crystal, space group, method, result
CaLaNi10, Pmmm, DFT (r2SCAN), NN Ni–Ni separation 2.40 angstrom; nearest-neighbour bond length d(Ca–Ni) 2.81 angstrom; nearest-neighbour bond length d(La–Ni) 2.85 angstrom
YMgRhIn3, Pmma, DFT (r2SCAN), indium 5p occupation number per atom 2.4; occupied In 5p band center relative to the Fermi level -2.80 eV